According to r2SCAN+rVV10, the reaction C6H11O* + H2 → C6H12O + H* at a full inhibitor layer of 3-hexyne (bound by hexyne + H* → C6H11*; 2.8 per nm²) on wurtzite CoO(0001) with 5.7 bridging OH per nm² (a model of cobalt's native oxide) (1.40 nm² cell) has a d_TS(H–O) of the bond formed in the reaction of 1.22 Å, a d_TS(H–Co) of the bond formed in the reaction of 1.68 Å, an interatomic H–H distance at the TS for a bond that breaks of 1.01 Å, a C–Co separation at the saddle point for the bond that breaks of 2.32 Å, an O–Co separation at the saddle point for the bond that breaks of 2.92 Å and a lower bound on the imaginary frequency of the transition state of 582 cm⁻¹. According to transition-state theory on rev-vdW-DF2//r2SCAN+rVV10, the reaction AlH3(NMe3) → AlH2(NMe3)* + H* (AlH3(NMe3) = trihydrido(trimethylamine)aluminium) on clean (100)-oriented TiN surface (1.16 nm² cell, gas at 10 Pa) (remark: this method missed its lab check on sticking probabilities; its electronic state is in doubt; the product can fall back, so it assumes a further step that takes 1 s; with estimated vibrations) has a log10 of the net rate per site in s⁻¹ at 150 °C, for this reaction in the absence of competing ones of -11.1, a log10 of the net rate per site in s⁻¹ at 250 °C, for this reaction in the absence of competing ones of -9.1, a log10 of the net rate per site in s⁻¹ at 350 °C, for this reaction in the absence of competing ones of -7.8 and a log10 of the net rate per site in s⁻¹ at 450 °C, for this reaction in the absence of competing ones of -8.0. According to transition-state theory on HSE06-D3(BJ)//r2SCAN+rVV10, the reaction [C4H9O3P]H* + Hf(MeCp)2Me(OMe) → [C4H9O3P]Hf(MeCp)2(OMe)* + CH4 (Hf(MeCp)2Me(OMe) = methoxo(methyl)bis(methylcyclopentadienyl)hafnium) at a full inhibitor layer of butylphosphonic acid (bound by BuPO3H2 + OH* → PC4H10O3* + H2O; 3.4 per nm²) on amorphous SiO2 with 4.1 OH per nm² (1.45 nm² cell, gas at 10 Pa) (remark: not checked against measurements; a spectator ligand has slipped on or left its metal; one patch of a glass that a learned potential made; the separated products may be too high; the slab has a lower form; with estimated vibrations) has a lg(k_des/s⁻¹) for gaseous product desorption, T = 250 °C of 6.2. According to RPBE//r2SCAN+rVV10, bis(cyclopentadienyl)cobalt adsorbed on bare Mo(110) (1.12 nm² cell) (remark: not checked against measurements; crowded by its periodic images; the adsorbed molecule has a nearly broken bond) has a non-dissociative adsorption energy (negative if bound) of -1.67 eV. According to transition-state theory on HSE06-D3(BJ)//r2SCAN+rVV10, Mo(CO)6 adsorbed on (-111) facet of monoclinic HfO2 bearing 2.3 terminal and 2.3 bridging hydroxyl (OH) groups per square nanometer (1.31 nm² cell) (remark: not checked against measurements) has a k_B T² d ln k_des/dT for molecular desorption at 250 °C of 0.87 eV, a log10(k_des/s⁻¹) for molecular desorption at 150 °C of 7.2, a log10(k_des/s⁻¹) for molecular desorption at 250 °C of 9.2, a log10(k_des/s⁻¹) for molecular desorption at 350 °C of 10.6 and a log10(k_des/s⁻¹) for molecular desorption at 450 °C of 11.5. According to transition-state theory on rev-vdW-DF2//r2SCAN+rVV10, HfCl4 adsorbed on a full inhibitor layer of aniline (bound by aniline → aniline*; 1.8 per nm²) on pristine Pt(111) (1.67 nm² cell, gas at 10 Pa) (remark: not checked against measurements; it binds more strongly between the inhibitors; rates may be too high at low temperature; with estimated vibrations) has a common logarithm of the fraction of sites occupied by the intact molecule at equilibrium at 250 °C, disregarding reactions of -2.9. At the r2SCAN+rVV10 level, RuO4 adsorbed on (110) face of tungsten with a half monolayer of atomic oxygen adsorbed in threefold hollow positions (2×1 periodicity) (1.13 nm² cell) (remark: a bond of the adsorbed molecule is much longer than in the gas; includes a rearrangement of the surface) shows a Δμ per cell on adsorption (positive for positive end outward) of -0.15 e Å, an adsorption-induced work function change of 0.21 eV, a ΔE_ZPE of adsorption of 0.00 eV and a harmonic-limit adsorption entropy at 250 °C, 1 bar of -181 J/(mol K). According to transition-state theory on optB88-vdW//r2SCAN+rVV10, MoCl5 adsorbed on a full inhibitor layer of butanethiol (bound by BuSH + NH2* → C4H9S* + NH3; 3.4 per nm²) on Si(100)-(2×1), with one NH2 and one H on each dimer, and every NH2 on the same side of the row (1.18 nm² cell) (remark: not checked against measurements; with estimated vibrations) has a k_B T² d ln k_des/dT for molecular desorption at 400 °C of 0.72 eV, a log10(k_des/s⁻¹) for molecular desorption at 250 °C of 9.6, a log10(k_des/s⁻¹) for molecular desorption at 400 °C of 11.2 and a log10(k_des/s⁻¹) for molecular desorption at 550 °C of 12.1. At the r2SCAN+rVV10 level, the reaction Hf(NMe2)4 → C8H23HfN4* + H* (by C-H scission; Hf(NMe2)4 = tetrakis(dimethylamido)hafnium) at a full inhibitor layer of octylphosphonic acid (bound by OctPO3H2 → PC8H18O3* + ½ H2; 5.4 per nm²) on pristine Cu(111) (1.48 nm² cell) (remark: not checked against measurements; a structure isn't fully relaxed; a surface atom is drawn up, over an unknown barrier; from a constrained structure, not a true saddle; its electronic state is in doubt; the inhibitors move aside, over an unknown barrier) shows a transition-state energy relative to the separated reactants of 5.00 eV and an E_a from the adsorbed state of 5.55 eV. According to r2SCAN+rVV10, the reaction EtOH → OEt* + H* (by O-H scission, on the surface's metal atoms; EtOH = ethanol) on bare cubic TaN(100), distorted (1.54 nm² cell) (remark: this method missed its lab check on barriers; a structure isn't fully relaxed; the ideal slab's distortion is peculiar to this cell) has an E_a from the adsorbed state of 0.82 eV and a transition-state energy relative to the separated reactants of -0.48 eV. At the transition-state theory on rev-vdW-DF2//r2SCAN+rVV10 level, H2O adsorbed on a full inhibitor layer of methanesulfonic acid (bound by MeSO3H → CH3SO3* + ½ H2; 5.7 per nm²) on pristine Ru(0001) (1.57 nm² cell) (remark: r2SCAN+rVV10 missed its lab check on layers' densities and losses; the reference surface relaxed to a lower form) shows a k_B T² d ln k_des/dT for molecular desorption at 250 °C of 0.37 eV, a log10(k_des/s⁻¹) for molecular desorption at 150 °C of 10.3, a log10(k_des/s⁻¹) for molecular desorption at 250 °C of 11.2, a log10(k_des/s⁻¹) for molecular desorption at 350 °C of 11.8 and a log10(k_des/s⁻¹) for molecular desorption at 450 °C of 12.1. According to transition-state theory on optB88-vdW//r2SCAN+rVV10, the reaction MoO2Br* + H2 → MoHO2* + HBr on amorphous Al2O3 with 7.2 OH per nm², carrying the product of O-H* + MoO2Br2 → O-MoO2Br* + HBr (1.11 nm² cell, gas at 10 Pa) (remark: not checked against measurements; one patch of a glass that a learned potential made; the slab has a lower form) has a log10 of the net rate per site in s⁻¹ at 150 °C, for this reaction in the absence of competing ones of -16.3, a log10 of the net rate per site in s⁻¹ at 250 °C, for this reaction in the absence of competing ones of -12.7, a log10 of the net rate per site in s⁻¹ at 350 °C, for this reaction in the absence of competing ones of -10.2 and a log10 of the net rate per site in s⁻¹ at 450 °C, for this reaction in the absence of competing ones of -8.5. According to transition-state theory on optB88-vdW//r2SCAN+rVV10 (no better than guessing on published processes), the initial uptake of SiHCl3 with no inhibitor on H-passivated Ge(100)-2×1 surface (one H per dimer atom) relative to amorphous SiO2 with 4.1 OH groups per nm² (precursor at 10 Pa) (remark: r2SCAN+rVV10 missed its lab check on sticking probabilities; first steps on ideal surfaces, not a film's selectivity; one patch of a glass that a learned potential made; the limits are for a further step that takes 1 s or no time; the slab has a lower form; this approach missed its lab check on selectivity; uptake on SiO2 may be too low) has a log10 relative uptake rate (H-terminated Ge vs. SiO2, 400 °C, lower limit) of -5.8, a log10 relative uptake rate (H-terminated Ge vs. SiO2, 500 °C, lower limit) of -4.8, a log10 relative uptake rate (H-terminated Ge vs. SiO2, 600 °C, lower limit) of -4.0, an upper-bound log10 relative uptake rate on H-passivated Ge with respect to SiO2 at 400 °C of -3.4, an upper-bound log10 relative uptake rate on H-passivated Ge with respect to SiO2 at 500 °C of -2.7 and an upper-bound log10 relative uptake rate on H-passivated Ge with respect to SiO2 at 600 °C of -2.1. At the rev-vdW-DF2//r2SCAN+rVV10 level, the reaction MoO2Cl2 → MoOCl2* + O* on Co(0001), with a full layer of H in fcc hollows (0.84 nm² cell) (remark: not checked against measurements) shows an adsorbed-product state energy with respect to the isolated reactants of 2.17 eV. According to transition-state theory on optB88-vdW//r2SCAN+rVV10, the reaction [C6H6N]* + MoCl5 → Cl* + [C6H6N]MoCl4 at a full inhibitor layer of aniline (bound by aniline + OH* → C6H6N* + H2O; 3.8 per nm²) on disordered RuO2 layer on Ru(0001), with 3.8 OH per nm² (a model of ruthenium's native oxide) (1.57 nm² cell, gas at 10 Pa) (remark: not checked against measurements; a structure isn't fully relaxed; from a constrained structure, not a true saddle; its electronic state is in doubt; one patch of a glass that a learned potential made; the adsorbed precursor is ionized, so this holds only at about one per cell; with estimated vibrations) has an Arrhenius activation energy for reaction from the adsorbed state (400 °C) of 1.14 eV and a log10(k/s⁻¹) from the adsorbed state at 400 °C of 2.5. According to optB88-vdW//r2SCAN+rVV10, the reaction Ge-H* + Si3H8 → Ge-SiH3* + SiH3(SiH3) on dimerized (100) face of Si0.5Ge0.5 (2×1 reconstruction, every dimer atom singly H-terminated) (1.22 nm² cell) (remark: not checked against measurements; one random arrangement of the alloy) has an adsorbed-product state energy with respect to the isolated reactants of -0.75 eV, a ΔE_r for non-interacting reactants going to non-interacting products of -0.43 eV and a desorption energy of the gaseous by-product of 0.32 eV. At the ωB97M-V//r2SCAN+rVV10 level, the reaction Hf(NMe2)4 → Hf(NMe2)3* + NMe2* (Hf(NMe2)4 = tetrakis(dimethylamido)hafnium) on hydroxylated (0001) face of hexagonal La2O3 at an areal OH density of 10.0 nm⁻² (1.20 nm² cell) (remark: r2SCAN+rVV10 missed its lab check on barriers; a lower path may exist; includes a rearrangement of the surface; the slab has a lower form; the surface has many forms, and lower ones may exist) shows an E_a from the adsorbed state of 1.46 eV. At the rev-vdW-DF2//r2SCAN+rVV10 level, the reaction Si-H* + Hf(OtBu)4 → Si-OtBu* + HfH(OtBu)3 (Hf(OtBu)4 = tetrakis(tert-butoxo)hafnium) on SiC (4H polytype, (0001) surface, one H bound to each top Si) (1.56 nm² cell) (remark: r2SCAN+rVV10 missed its lab check on barriers; a lower path may exist; on the hexagonally stacked one of this polytype's two terraces) shows an E_a from the adsorbed state of 3.01 eV and a transition-state energy relative to the separated reactants of 2.35 eV. According to transition-state theory on HSE06-D3(BJ)//r2SCAN+rVV10, the reaction Ru(C5H5)* + H2 → RuH* + CpH on AlN(0001), with NH2 on three in four of the top Al atoms and NH3 on the rest, carrying the product of N-H* + RuCp2 → N-Ru(C5H5)* + CpH (1.00 nm² cell, gas at 10 Pa) (remark: not checked against measurements; a structure isn't fully relaxed; an approximate top, which may be no true saddle; the polar slab has an unscreened field; the reference surface relaxed to a lower form; the saddle covers only part of the step) has an Arrhenius activation energy for reaction from the adsorbed state (250 °C) of 1.73 eV, a log10(k/s⁻¹) from the adsorbed state at 250 °C of -5.9, a decadic logarithm of the reverse reaction rate constant, k in s⁻¹, at 250 °C of 8.1 and a log10 of the one-way (forward) rate per site in s⁻¹ at 250 °C, with no reverse reaction of -13.3. At the transition-state theory on rev-vdW-DF2//r2SCAN+rVV10 level, bis(ethylcyclopentadienyl)ruthenium adsorbed on a full inhibitor layer of aniline (bound by aniline + OH* → C6H6N* + H2O; 4.3 per nm²), less one molecule per cell, on amorphous InGaZnO4 with 6.9 OH per nm² (1.16 nm² cell) (remark: not checked against measurements; crowded by its periodic images; one patch of a glass that a learned potential made; the slab has a lower form; with estimated vibrations) shows a k_B T² d ln k_des/dT for molecular desorption at 250 °C of 0.73 eV, a log10(k_des/s⁻¹) for molecular desorption at 150 °C of 9.5, a log10(k_des/s⁻¹) for molecular desorption at 250 °C of 11.2 and a log10(k_des/s⁻¹) for molecular desorption at 350 °C of 12.3. According to ωB97M-V//r2SCAN+rVV10, the reaction [C8H17O3P]H* + HfCl4 → [C8H17O3P]HfCl3* + HCl at a full inhibitor layer of octylphosphonic acid (bound by OctPO3H2 + NH2* → PC8H18O3* + NH3; 4.3 per nm²), less one molecule per cell, on amorphous Si3N4 film surface with NH2 and NH site densities of 4.3 and 4.3 nm⁻², respectively (1.16 nm² cell) (remark: not checked against measurements; from a constrained structure, not a true saddle; its edge-sharing tetrahedra may be unusually reactive; one patch of a glass that a learned potential made; the reference layer relaxed to a lower form; the slab has a lower form; the top may be a constrained point on the way into the layer) has a transition-state energy relative to the separated reactants of -0.29 eV. According to transition-state theory on rev-vdW-DF2//r2SCAN+rVV10, the reaction [C5H5N]* + Ru(tmm)(CO)3 → [C5H5N]Ru(tmm)(CO)2* + CO (Ru(tmm)(CO)3 = tricarbonyl(trimethylenemethane)ruthenium) at a full inhibitor layer of pyridine (bound by pyridine → C5H4N* + H*; 2.0 per nm²), less one molecule per cell, on amorphous MoO3 with 4.1 OH/nm² (model of the native oxide on Mo) (1.46 nm² cell, gas at 10 Pa) (remark: not checked against measurements; a structure isn't fully relaxed; from a constrained structure, not a true saddle; one patch of a glass that a learned potential made; with estimated vibrations) has a log10 of the net rate per site in s⁻¹ at 150 °C, for this reaction in the absence of competing ones of -22.8, a log10 of the net rate per site in s⁻¹ at 250 °C, for this reaction in the absence of competing ones of -18.6 and a log10 of the net rate per site in s⁻¹ at 350 °C, for this reaction in the absence of competing ones of -15.6.